formula; case; theory; remark; ¹⁷O quadrupole coupling constant (C_Q) [MHz]
amorphous InGaZnO4; "O atom (bonded to 2 Ga and 2 Zn; to 2 Ga and 1 Zn without the defect; 3.24 Å from the defect) at an O vacancy (charge +2; the missing O was bonded to 1 Ga and 2 Zn; nearest metals Zn at 2.3 Å, Zn at 3.0 Å, Ga at 3.4 Å, Zn at 3.5 Å and Ga at 3.6 Å)"; LAK on r2SCAN geometries; "such values missed their lab check; a learned potential made the glass; includes a lasting rearrangement of the glass"; 2.21